When orthorhombic BaMgAg(001) (Pnma, No. 62) (slab thickness = 9.0 Å) is calculated with r2SCAN (remark: doubtful), the mean density of states in a window of roughly ±0.2 eV centred on EF is 0.761 states/eV per atom.

We ran r2SCAN on a (101)-oriented slab of MgSc₄Ag (approx. thickness 13 Å, Y instead of the outermost Sc) and found that its mean density of states in a window of roughly ±0.2 eV centred on EF is 1.448 states/eV per atom.

When orthorhombic Y₂Ge₅(100) (Pmmn, No. 59) (slab thickness = 9.7 Å) is calculated with vdW-DF3-opt1, the mean density of states in a window of roughly ±0.2 eV centred on EF is 0.482 states/eV per atom.

We ran PBEsol+SOC on rhombohedral Ti₇Co₆(101̄1) (R3̄m, No. 166) (slab thickness = 4.2 Å) and found that its mean density of states in a window of roughly ±0.2 eV centred on EF is 1.376 states/eV per atom, its largest single-site spin moment (m_max) is 0.805 μ_B and its largest orbital moment magnitude on any atom is 0.065 μ_B.

When monoclinic ZrPtSe₂Te₂ (Cm, No. 8) is calculated with r2SCAN-L, the mean density of states in a window of roughly ±0.2 eV centred on EF is 0.181 states/eV per atom.

When rhombohedral Sn₃Se₄ (R3̄m, No. 166) is calculated with HSE06, the mean density of states in a window of roughly ±0.2 eV centred on EF is 0.342 states/eV per atom.

When hexagonal ScNb₂B₆(101̄0) (P6/mmm, No. 191) (slab thickness = 4.6 Å) is calculated with PBEsol, the mean density of states in a window of roughly ±0.2 eV centred on EF is 0.500 states/eV per atom.

We ran TM on trigonal AuIn₂SnBi(112̄0) (P3m1, No. 156) (slab thickness = 9.0 Å) (remark: doubtful) and found that its mean density of states in a window of roughly ±0.2 eV centred on EF is 0.419 states/eV per atom.